Relaxed structures from a DFT study of SiHCl2 adsorbed on Si-terminated tetragonal MoSi2(112) precovered with 9.7 CO per nm²

They can include metastable forms and reference structures, such as a clean host or a free molecule. Learned potentials proposed many of the starting structures, and made any amorphous part.

A slab (C12Cl2HMo24O12Si61), relaxed in rev-vdW-DF2 with the first 48 atoms held:
112
Lattice="12.8556 0 0 -3.222 9.6417 0 0 0 25" pbc="T T F"
Si 3.178 3.18 6
Si 9.606 3.18 6
Si -0.039 6.394 6
Si 6.389 6.394 6
Si 3.172 9.608 6
Si 9.6 9.608 6
Si 5.609 2.397 6.673
Si 12.036 2.397 6.673
Si 2.392 5.611 6.673
Si 8.82 5.611 6.673
Si -0.825 8.825 6.673
Si 5.603 8.825 6.673
Mo 1.581 1.583 7.321
Mo 8.009 1.583 7.321
Mo 4.793 4.797 7.321
Mo 11.22 4.797 7.321
Mo 1.576 8.011 7.321
Mo 8.004 8.011 7.321
Si 3.982 0.769 7.968
Si 10.41 0.769 7.968
Si 0.765 3.983 7.968
Si 7.193 3.983 7.968
Si 3.977 7.197 7.968
Si 10.404 7.197 7.968
Si 3.196 3.199 8.641
Si 9.624 3.199 8.641
Si -0.02 6.413 8.641
Si 6.407 6.413 8.641
Si 3.191 9.627 8.641
Si 9.619 9.627 8.641
Mo 5.597 2.385 9.289
Mo 12.024 2.385 9.289
Mo 2.38 5.599 9.289
Mo 8.808 5.599 9.289
Mo -0.836 8.813 9.289
Mo 5.591 8.813 9.289
Si 1.57 1.571 9.937
Si 7.997 1.571 9.937
Si 4.781 4.785 9.937
Si 11.209 4.785 9.937
Si 1.564 7.999 9.937
Si 7.992 7.999 9.937
Si 4 0.787 10.609
Si 10.428 0.787 10.609
Si 0.784 4.001 10.609
Si 7.212 4.001 10.609
Si 3.995 7.215 10.609
Si 10.423 7.215 10.609
Mo 3.174 9.624 11.246
Mo 3.202 3.165 11.316
Mo 9.629 3.17 11.322
Mo -0.012 6.427 11.258
Mo 6.383 6.431 11.298
Mo 9.595 9.624 11.352
Si 8.845 5.579 11.836
Si 5.614 2.358 11.885
Si 12.021 2.411 11.93
Si -0.842 8.794 11.854
Si 5.545 8.824 11.921
Si 2.381 5.604 11.993
Si 7.979 1.611 12.534
Si 1.655 8.058 12.459
Si 4.779 4.814 12.588
Si 7.962 8.066 12.636
Si 1.601 1.547 12.679
Si 11.104 4.699 12.9
Mo 7.192 4.035 13.133
Mo 0.826 3.976 13.195
Mo 10.375 7.202 13.236
Mo 3.995 7.242 13.257
Mo 4.086 0.787 13.426
Mo 10.383 0.832 13.368
Si -0.029 6.297 13.702
Si 6.25 6.319 13.849
Si 3.099 3.22 13.87
Si 9.566 9.532 14.004
Si 9.299 3.159 14.051
Si -0.856 8.783 14.302
Si 8.496 5.984 14.364
Si 5.813 2.506 14.532
Si -0.82 2.601 14.514
Si 5.299 9.068 14.507
Si 2.311 8.667 14.76
C 10.766 3.92 14.901
C 3.701 6.489 15.103
C 1.09 4.34 15.155
C 0.088 7.433 15.259
C 3.799 0.851 15.412
C 10.265 0.99 15.351
C 0.203 1.32 15.517
C 4.378 3.434 15.476
Si -1.655 6.569 15.682
O 1.297 7.747 15.828
O 10.954 4.873 15.878
C 6.161 7.967 15.873
C 3.746 9.31 15.904
C 6.748 2.268 16.148
C 8.126 5.569 16.14
O 3.631 6.206 16.223
O 1.192 4.505 16.303
O 10.196 1.105 16.516
O 0.836 1.212 16.518
O 3.698 0.874 16.57
O 4.119 3.721 16.598
O 6.148 7.624 16.976
O 3.835 9.191 17.092
O 7.188 2.473 17.189
O 7.798 5.262 17.199
Si -2.185 7.191 17.919
Cl 9.024 8.436 17.972
Cl -0.558 8.16 18.697
H 10.362 6.006 18.763

A slab (C12Cl2HMo24O12Si61), relaxed in rev-vdW-DF2 with the first 48 atoms held:
112
Lattice="12.8556 0 0 -3.222 9.6417 0 0 0 25" pbc="T T F"
Si 3.178 3.18 6
Si 9.606 3.18 6
Si -0.039 6.394 6
Si 6.389 6.394 6
Si 3.172 9.608 6
Si 9.6 9.608 6
Si 5.609 2.397 6.673
Si 12.036 2.397 6.673
Si 2.392 5.611 6.673
Si 8.82 5.611 6.673
Si -0.825 8.825 6.673
Si 5.603 8.825 6.673
Mo 1.581 1.583 7.321
Mo 8.009 1.583 7.321
Mo 4.793 4.797 7.321
Mo 11.22 4.797 7.321
Mo 1.576 8.011 7.321
Mo 8.004 8.011 7.321
Si 3.982 0.769 7.968
Si 10.41 0.769 7.968
Si 0.765 3.983 7.968
Si 7.193 3.983 7.968
Si 3.977 7.197 7.968
Si 10.404 7.197 7.968
Si 3.196 3.199 8.641
Si 9.624 3.199 8.641
Si -0.02 6.413 8.641
Si 6.407 6.413 8.641
Si 3.191 9.627 8.641
Si 9.619 9.627 8.641
Mo 5.597 2.385 9.289
Mo 12.024 2.385 9.289
Mo 2.38 5.599 9.289
Mo 8.808 5.599 9.289
Mo -0.836 8.813 9.289
Mo 5.591 8.813 9.289
Si 1.57 1.571 9.937
Si 7.997 1.571 9.937
Si 4.781 4.785 9.937
Si 11.209 4.785 9.937
Si 1.564 7.999 9.937
Si 7.992 7.999 9.937
Si 4 0.787 10.609
Si 10.428 0.787 10.609
Si 0.784 4.001 10.609
Si 7.212 4.001 10.609
Si 3.995 7.215 10.609
Si 10.423 7.215 10.609
Mo 3.178 9.631 11.21
Mo 12.805 0.012 11.326
Mo 3.208 3.145 11.293
Mo 9.632 3.16 11.253
Mo 6.369 6.444 11.308
Mo 0.018 6.42 11.355
Si 2.489 5.504 11.818
Si -0.911 8.83 11.792
Si 5.618 2.376 11.95
Si 11.961 2.46 11.877
Si 8.889 5.556 11.879
Si 5.503 8.816 12.009
Si 1.664 8.172 12.413
Si 8.037 1.627 12.493
Si 1.66 1.556 12.609
Si 8.001 8.037 12.613
Si 4.819 4.795 12.688
Si 11.207 4.734 12.958
Mo 7.232 4.029 13.117
Mo 0.882 3.885 13.242
Mo 10.374 7.262 13.223
Mo 3.873 7.207 13.29
Mo 4.023 0.759 13.373
Mo 10.369 0.792 13.38
Si 1.24 6.246 13.762
Si 6.419 6.309 13.818
Si 3.322 3.251 13.88
Si 9.566 9.441 13.945
Si -0.473 8.346 14.055
Si -0.388 2.058 14.359
Si 9.214 2.884 14.402
Si 8.915 5.56 14.421
Si 6.147 2.159 14.515
Si 5.3 8.965 14.586
C 10.361 4.34 14.76
Si 2.421 8.868 14.913
C 3.893 6.407 15.131
C 3.165 0.956 15.159
C 1.251 4.205 15.188
C 0.464 7.221 15.236
C 6.453 7.619 15.333
C 10.298 0.688 15.371
Si -1.314 6.494 15.6
C 4.928 3.131 15.677
C 7.876 2.352 15.816
O 11.246 4.779 15.778
O 1.462 7.887 15.959
C 3.948 9.357 16.023
O 2.654 1.056 16.206
O 3.916 6.042 16.23
C -0.413 2.241 16.274
O 1.467 4.399 16.32
C 8.486 5.561 16.318
O 6.87 7.343 16.43
O 10.302 0.66 16.543
O 4.74 3.468 16.777
O 7.791 2.604 16.969
O 4.1 9.382 17.211
O -0.285 2.368 17.396
O 8.463 5.249 17.416
Cl 9.536 8.695 17.639
Si -1.767 7.327 17.793
H 10.638 6.255 18.719
Cl -0.152 8.249 18.657

A slab (C12Cl2HMo24O12Si61), relaxed in rev-vdW-DF2 with the first 48 atoms held:
112
Lattice="12.8556 0 0 -3.222 9.6417 0 0 0 25" pbc="T T F"
Si 3.178 3.18 6
Si 9.606 3.18 6
Si -0.039 6.394 6
Si 6.389 6.394 6
Si 3.172 9.608 6
Si 9.6 9.608 6
Si 5.609 2.397 6.673
Si 12.036 2.397 6.673
Si 2.392 5.611 6.673
Si 8.82 5.611 6.673
Si -0.825 8.825 6.673
Si 5.603 8.825 6.673
Mo 1.581 1.583 7.321
Mo 8.009 1.583 7.321
Mo 4.793 4.797 7.321
Mo 11.22 4.797 7.321
Mo 1.576 8.011 7.321
Mo 8.004 8.011 7.321
Si 3.982 0.769 7.968
Si 10.41 0.769 7.968
Si 0.765 3.983 7.968
Si 7.193 3.983 7.968
Si 3.977 7.197 7.968
Si 10.404 7.197 7.968
Si 3.196 3.199 8.641
Si 9.624 3.199 8.641
Si -0.02 6.413 8.641
Si 6.407 6.413 8.641
Si 3.191 9.627 8.641
Si 9.619 9.627 8.641
Mo 5.597 2.385 9.289
Mo 12.024 2.385 9.289
Mo 2.38 5.599 9.289
Mo 8.808 5.599 9.289
Mo -0.836 8.813 9.289
Mo 5.591 8.813 9.289
Si 1.57 1.571 9.937
Si 7.997 1.571 9.937
Si 4.781 4.785 9.937
Si 11.209 4.785 9.937
Si 1.564 7.999 9.937
Si 7.992 7.999 9.937
Si 4 0.787 10.609
Si 10.428 0.787 10.609
Si 0.784 4.001 10.609
Si 7.212 4.001 10.609
Si 3.995 7.215 10.609
Si 10.423 7.215 10.609
Mo 3.18 9.633 11.22
Mo 12.797 0.013 11.326
Mo 3.194 3.147 11.285
Mo 9.642 3.162 11.316
Mo 6.374 6.42 11.326
Mo 0.018 6.427 11.378
Si 2.481 5.511 11.798
Si -0.931 8.853 11.766
Si 5.622 2.372 11.889
Si 11.993 2.455 11.857
Si 8.872 5.584 11.87
Si 5.512 8.805 11.988
Si 1.677 8.179 12.412
Si 7.989 1.599 12.503
Si 1.655 1.555 12.612
Si 7.996 8.032 12.612
Si 4.779 4.773 12.712
Si 11.252 4.791 12.895
Mo 7.237 4.005 13.163
Mo 10.375 7.278 13.215
Mo 0.868 3.891 13.256
Mo 3.881 7.2 13.296
Mo 4.064 0.791 13.393
Mo 10.382 0.791 13.36
Si 1.323 6.243 13.794
Si 6.415 6.3 13.839
Si 3.218 3.296 13.911
Si 9.443 3.042 13.989
Si -0.402 8.293 13.974
Si 9.533 9.418 13.975
Si -0.37 2.027 14.363
Si 8.924 5.605 14.432
Si 5.37 8.959 14.539
Si 5.857 2.434 14.586
C 10.407 4.422 14.749
Si 2.418 8.883 14.927
C 3.052 0.885 15.11
C 1.131 4.243 15.214
C 3.913 6.443 15.155
C 0.493 7.217 15.235
C 10.092 0.939 15.329
C 6.496 7.638 15.348
C 4.367 3.235 15.61
Si -1.306 6.56 15.591
O -1.573 4.832 15.754
O 1.454 7.922 15.977
C 3.995 9.293 15.958
O 2.484 0.913 16.131
C 6.778 2.211 16.239
C -0.422 2.179 16.262
O 1.332 4.442 16.346
C 8.476 5.439 16.29
O 3.943 6.103 16.262
O 6.916 7.378 16.447
O 9.96 1.05 16.491
O 4.079 3.39 16.75
O 4.221 9.141 17.132
O 7.058 2.485 17.319
O -0.33 2.292 17.391
O 8.382 5.037 17.357
Cl 9.448 8.705 17.621
Si -1.817 7.382 17.771
H 10.593 6.279 18.663
Cl -0.24 8.321 18.685

A slab (C12Cl2HMo24O12Si61), relaxed in rev-vdW-DF2 with the first 48 atoms held:
112
Lattice="12.8556 0 0 -3.222 9.6417 0 0 0 25" pbc="T T F"
Si 3.178 3.18 6
Si 9.606 3.18 6
Si -0.039 6.394 6
Si 6.389 6.394 6
Si 3.172 9.608 6
Si 9.6 9.608 6
Si 5.609 2.397 6.673
Si 12.036 2.397 6.673
Si 2.392 5.611 6.673
Si 8.82 5.611 6.673
Si -0.825 8.825 6.673
Si 5.603 8.825 6.673
Mo 1.581 1.583 7.321
Mo 8.009 1.583 7.321
Mo 4.793 4.797 7.321
Mo 11.22 4.797 7.321
Mo 1.576 8.011 7.321
Mo 8.004 8.011 7.321
Si 3.982 0.769 7.968
Si 10.41 0.769 7.968
Si 0.765 3.983 7.968
Si 7.193 3.983 7.968
Si 3.977 7.197 7.968
Si 10.404 7.197 7.968
Si 3.196 3.199 8.641
Si 9.624 3.199 8.641
Si -0.02 6.413 8.641
Si 6.407 6.413 8.641
Si 3.191 9.627 8.641
Si 9.619 9.627 8.641
Mo 5.597 2.385 9.289
Mo 12.024 2.385 9.289
Mo 2.38 5.599 9.289
Mo 8.808 5.599 9.289
Mo -0.836 8.813 9.289
Mo 5.591 8.813 9.289
Si 1.57 1.571 9.937
Si 7.997 1.571 9.937
Si 4.781 4.785 9.937
Si 11.209 4.785 9.937
Si 1.564 7.999 9.937
Si 7.992 7.999 9.937
Si 4 0.787 10.609
Si 10.428 0.787 10.609
Si 0.784 4.001 10.609
Si 7.212 4.001 10.609
Si 3.995 7.215 10.609
Si 10.423 7.215 10.609
Mo 3.203 3.174 11.305
Mo 9.599 3.164 11.305
Mo -0.042 6.426 11.296
Mo 6.422 6.415 11.319
Mo 3.169 9.633 11.323
Mo 9.609 9.628 11.304
Si 8.916 5.532 11.778
Si -0.838 8.826 11.826
Si 5.579 2.393 11.922
Si 2.386 5.586 11.901
Si 12.03 2.377 11.962
Si 5.526 8.792 12.037
Si 7.926 8.252 12.408
Si 4.788 4.827 12.605
Si 11.25 4.795 12.626
Si 1.56 1.617 12.674
Si 8.007 1.585 12.659
Si 1.577 8.003 12.659
Mo 0.77 4.033 13.126
Mo 10.432 7.151 13.206
Mo 3.977 0.794 13.338
Mo 7.203 4.017 13.334
Mo 3.947 7.184 13.288
Mo 10.41 0.86 13.376
Si 7.893 6.384 13.748
Si 9.602 3.34 13.824
Si -0.091 6.347 13.854
Si -2.989 9.526 13.937
Si 3.133 9.6 13.879
Si 2.927 3.304 14.04
Si -0.744 8.693 14.407
Si 5.519 2.554 14.511
Si 2.112 5.877 14.582
Si -0.506 2.594 14.701
Si 5.507 5.822 14.838
Si 7.145 8.382 14.923
C 9.411 1.038 15.095
C 9.984 6.554 15.063
C 4.077 7.924 15.141
C 4.245 3.667 15.234
C 3.579 1.062 15.283
C 7.5 3.939 15.326
C 8.578 9.476 15.272
C 10.778 3.41 15.476
C 6.298 1.231 15.629
O 4.615 4.806 15.885
O 9 1.156 16.179
O 9.767 6.262 16.171
C 6.435 6.985 16.182
C -1.207 8.604 16.234
C -0.038 1.638 16.349
O 4.152 8.147 16.295
O 3.388 1.115 16.437
O 12.028 0.46 16.475
O 7.632 3.917 16.479
O 10.396 3.586 16.589
O 6.363 0.897 16.755
Si 1.766 5.993 16.947
O 0.664 1.999 17.245
Cl -0.098 5.163 17.236
O 6.782 6.781 17.3
O -1.657 8.48 17.277
Cl 1.545 7.947 17.595
H 2.752 5.314 17.822

A slab (C12Mo24O12Si60), relaxed in rev-vdW-DF2 with the first 48 atoms held:
108
Lattice="12.8556 0 0 -3.222 9.6417 0 0 0 25" pbc="T T F"
Si 3.178 3.18 6
Si 9.606 3.18 6
Si -0.039 6.394 6
Si 6.389 6.394 6
Si 3.172 9.608 6
Si 9.6 9.608 6
Si 5.609 2.397 6.673
Si 12.036 2.397 6.673
Si 2.392 5.611 6.673
Si 8.82 5.611 6.673
Si -0.825 8.825 6.673
Si 5.603 8.825 6.673
Mo 1.581 1.583 7.321
Mo 8.009 1.583 7.321
Mo 4.793 4.797 7.321
Mo 11.22 4.797 7.321
Mo 1.576 8.011 7.321
Mo 8.004 8.011 7.321
Si 3.982 0.769 7.968
Si 10.41 0.769 7.968
Si 0.765 3.983 7.968
Si 7.193 3.983 7.968
Si 3.977 7.197 7.968
Si 10.404 7.197 7.968
Si 3.196 3.199 8.641
Si 9.624 3.199 8.641
Si -0.02 6.413 8.641
Si 6.407 6.413 8.641
Si 3.191 9.627 8.641
Si 9.619 9.627 8.641
Mo 5.597 2.385 9.289
Mo 12.024 2.385 9.289
Mo 2.38 5.599 9.289
Mo 8.808 5.599 9.289
Mo -0.836 8.813 9.289
Mo 5.591 8.813 9.289
Si 1.57 1.571 9.937
Si 7.997 1.571 9.937
Si 4.781 4.785 9.937
Si 11.209 4.785 9.937
Si 1.564 7.999 9.937
Si 7.992 7.999 9.937
Si 4 0.787 10.609
Si 10.428 0.787 10.609
Si 0.784 4.001 10.609
Si 7.212 4.001 10.609
Si 3.995 7.215 10.609
Si 10.423 7.215 10.609
Mo 3.175 9.634 11.226
Mo 12.815 0 11.331
Mo 3.198 3.148 11.3
Mo 9.631 3.159 11.25
Mo 0.014 6.423 11.33
Mo 6.373 6.442 11.322
Si 2.484 5.515 11.818
Si -0.882 8.802 11.808
Si 5.615 2.384 11.938
Si 11.963 2.45 11.863
Si 8.877 5.555 11.879
Si 5.498 8.817 12.016
Si 1.635 8.193 12.418
Si 8.038 1.63 12.489
Si 1.652 1.568 12.616
Si 7.998 8.029 12.625
Si 4.809 4.795 12.686
Si 11.163 4.69 12.948
Mo 7.226 4.028 13.122
Mo 10.404 7.247 13.226
Mo 0.851 3.916 13.26
Mo 3.871 7.213 13.3
Mo 4.027 0.785 13.413
Mo 10.373 0.797 13.401
Si 1.174 6.302 13.718
Si 6.396 6.3 13.842
Si 3.301 3.279 13.883
Si 9.588 9.466 13.908
Si -0.596 8.534 14.171
Si -0.396 2.081 14.368
Si 9.173 2.854 14.429
Si 8.891 5.541 14.435
Si 6.129 2.187 14.533
Si 5.32 8.94 14.605
C 10.304 4.308 14.776
Si 2.415 8.853 14.91
C 3.902 6.428 15.146
C 3.278 1.021 15.245
C 1.255 4.234 15.199
Si -1.203 6.292 15.188
C 0.367 7.339 15.291
C 6.534 7.624 15.316
C 10.309 0.708 15.392
C 4.992 3.181 15.741
C 7.85 2.387 15.842
O 11.227 4.76 15.798
O 1.417 7.882 15.99
C 3.946 9.354 16.024
O 2.83 1.129 16.32
C -0.266 2.095 16.268
O 1.473 4.428 16.331
O 3.93 6.081 16.252
C 8.583 5.715 16.369
O 7.073 7.429 16.387
O 10.333 0.671 16.564
O 4.831 3.564 16.825
O 7.768 2.698 16.983
O 4.089 9.386 17.213
O -0.068 2.12 17.391
O 8.73 5.513 17.484
